First-principles data

Formula; Symmetry; System; Method; Remark; Result
FeIn2Rh4Zn; #123; -; GGA-PBEsol; -; "length of lattice vector a 4.360 angstrom; c-axis lattice parameter 6.175 angstrom; theoretical density 10.79 g/cm^3; average nearest-neighbor distance 2.667 angstrom"
Ge2MnNiSr; #119; -; GGA-PBEsol; -; volume per atom 18 Å³/atom
AsBaLi2P; #107; -; SCAN; -; formation energy per atom -1.0 eV per atom
CH2ClI; #33; -; HSE06+D3(BJ); -; "calculated minimum vertical band gap 4.692 eV; hole effective mass (harmonic mean over directions) 2.530 mₑ"
MgMnFe2N; P4/mmm; -; LAK; doubtful: it relaxed to a cell whose proportions differ from the given one's by over 8%; volume per atom 13 Å³/atom
Ge3S5Se; #146; -; r2SCAN+D3(BJ); -; hole effective mass (harmonic mean over directions) 0.483 mₑ
Cu4P6N12O; I-43m; -; HSE03; -; calculated energy band gap 0.0 eV
Rb3TcO4; I-42m; -; HLE17; -; calculated energy band gap 1.0 eV
MgPbSSe; #10; -; PET-OMAD-S (machine-learned potential); without LO-TO splitting; highest-frequency Γ mode without LO–TO splitting 240 1/cm
Cu3SbSn2; #123; -; r²SCAN; -; calculated energy band gap 0.0 eV
In4GaP4As; I-4m2; -; WC; -; m_e* 0.04 mₑ
GeMn2Sn; #107; -; r2SCAN-L; -; "N(E) within ~0.2 eV of E_F 0.662 states/eV per atom; average electron speed at the Fermi level 1.238 10⁵ m/s"
CNb5Sn3; #193; -; r²SCAN; -; N(E) within ~0.4 eV of E_F 0.563 states/eV per atom
Al3Hf3PdRh2; #189; (0001)-plane biaxial strain: -3%; r²SCAN; doubtful; total energy per atom referenced to zero strain 14.94 meV/atom
Ba3Bi2O7; I4/mmm; +3% biaxial strain in the (001) plane, other dimensions held; MACE-MPA-0 (machine-learned potential); -; "total energy per atom referenced to zero strain 20.53 meV/atom; direction-averaged in-plane stress σ_ip (positive for tension) 5.552 GPa"
Pb3Si3Sn2; #38; (001)-plane biaxial strain: -0.75%; TM; doubtful: the k-mesh, or the interpolation on it, may be too coarse; N(E) within ~0.2 eV of E_F 0.140 states/eV per atom